According to r2SCAN, NbPd₂Pt₂ (C2/m, #12) has a magnitude of CQ(Pd) of 53.5 MHz and a highest nuclear quadrupole resonance frequency of palladium of 14.9 MHz.
According to r2SCAN, FeRh4PdGa2 (P4/mmm) has a magnitude of CQ(Pd) of 67.4 MHz and a highest nuclear quadrupole resonance frequency of palladium of 20.2 MHz.
According to r2SCAN, BaSr2Ge4 (Immm) has a magnitude of CQ(Sr) of 11.8 MHz and a highest nuclear quadrupole resonance frequency of strontium of 1.97 MHz.
According to r2SCAN, Al₄CaGa₂Pd (P4/mmm, #123) has a magnitude of CQ(Ga) of 1.76 MHz, a highest nuclear quadrupole resonance frequency of gallium of 0.878 MHz, a Vzz at the Al nucleus of 1.44 ×10²¹ V/m², an EFG asymmetry parameter η at the Al site of 0.29, a magnitude of CQ(Al) of 5.09 MHz and a highest nuclear quadrupole resonance frequency of aluminum of 1.50 MHz.